{"compound": "a regular Si-Si bond near the interface of SiO2 on relaxed Si0.5Ge0.5(001)", "system": "0.7 Å into the Si0.5Ge0.5 from interface 2, total charge 0, reaction: Si-Si + H2O → Si-OH + H-Si", "method": "RPBE", "remark": "one path at one site in one model; not checked against measurements", "forward barrier [eV]": 1.62, "reverse barrier [eV]": 1.34, "reaction energy (final less initial state) [eV]": 0.28}
{"compound": "C dangling-bond centre (C adatom, hollow site, three Si neighbours) near the SiO2 interface of polar-face 4H-SiC, model 3", "system": "0.5 Å into the amorphous SiO2 from interface 1, the Si face, (0001), of 4H-SiC against SiO2, total charge 0, reaction: C-H → H in one of that atom's back bonds", "method": "r2SCAN", "remark": "one path at one site in one model; the same calculation in HSE06 missed its lab check", "forward barrier [eV]": 3.91, "reverse barrier [eV]": 0.19, "reaction energy (final less initial state) [eV]": 3.73}
{"compound": "As dangling bond backed by two Ga and one As, near the Al2O3/As-terminated GaAs(001) interface", "system": "1.6 Å into the GaAs from interface 2, the lower As-terminated (001) face of GaAs against Al2O3, total charge 0, reaction: As• + NH3 → As-NH2 + H", "method": "LC-ωPBE", "remark": "one path at one site in one model; the released atom ends up bonded, not free; an end point may not be fully relaxed; more than one step, with one saddle converged; the path dips below its start; the reactants have a lower arrangement; not checked against measurements", "forward barrier [eV]": 0.58}
{"compound": "unsaturated Ga bond with As_2O back-bonds near the interface of Al2O3 on cation-terminated In0.5Ga0.5As(001)", "system": "0.5 Å into the In0.5Ga0.5As from interface 1, the upper cation-terminated (001) face of In0.5Ga0.5As against Al2O3, total charge 0, reaction: among the atoms of Ga• + HCl, a step that breaks As-In, In-O, O-Al and Cl-H and forms In-O, In-Cl, Ga-H and Al-O", "method": "RPBE", "remark": "one path at one site in one model; a more direct path may be much lower; an end point may not be fully relaxed; the reactants have a lower arrangement; not checked against measurements", "forward barrier [eV]": 0.07}